Task: estimate the MACE-MPA-0 (machine-learned potential) result for hexagonal AgErSi (space group P-62m).
Answer: average volume per atom 19.7 Å^3/atom

Q: What does DFT-r2SCAN give for a neutral strontium-site vacancy in orthorhombic In6IrSr (space group Pmma) (32-atom supercell)?
A: The mean density of states in a window of roughly ±0.4 eV centred on EF is 0.301 states/eV per atom.

Task: estimate the DFT (LDA) result for cesium incorporated on the barium sublattice in monoclinic BaC2 (space group C2/c) (x_Cs = 25%).
Answer: total spin magnetic moment of the cell 1 μB and highest spin moment of any atom 0.069 μB

Q: What does r²SCAN+D3(BJ)-ATM give for Hf2CN (space group R3m)?
A: The mean density of states in a window of roughly ±0.4 eV centred on EF is 0.304 states/eV per atom.